1. ErPd2Ge (101) surface in Pnma: DFT (r2SCAN) E$_{vac}$ − E$_{F}$ 3.3 eV
2. TiPtSr$_{2}$O$_{6}$ in I4/m, point defect $\mathrm{Co_{i}}$: r²SCAN, against HSE06's band edges depth of the deepest CTL from the closest band edge 0.84 eV